DFT results

Compound & Symmetry & Functional & Result \\
\hline
IrRh$_{2}$ & #139 & r2SCAN & total DOS at the Fermi energy calculated with SOC 1.04 per eV per atom; cohesive energy with SOC 5.66 eV/atom \\
ZnZrSc & #63 & r2SCAN & spectral width of the indefinite-permittivity range 0.00 eV; interband ε$_{2}$ averaged over 800–2500 nm 52 \\
Ba$_{2}$P$_{7}$I & #11 & r2SCAN + SOC & magnitude of the valence-band spin splitting 0.00 meV; valence-band spin-splitting coefficient α 0.00 eV Å; conduction-band spin splitting 0.00 meV; coefficient α of the linear-in-k spin splitting in the conduction band 0.00 eV Å \\
CaIn6Sn & P4/mmm & r2SCAN & Ca 3d PDOS at E$_{F}$ (states/eV/Ca atom) 0.44; In 5s PDOS at E$_{F}$ (states/eV/In atom) 0.10; In 5p PDOS at E$_{F}$ (states/eV/In atom) 0.34; Sn 5s PDOS at E$_{F}$ (states/eV/Sn atom) 0.074; Sn 5p PDOS at E$_{F}$ (states/eV/Sn atom) 0.32 \\